Calculated properties

Sc2Se3 in R-3c, rhombohedral / MVS / hole conductivity effective mass (directional harmonic mean) 0.368 m0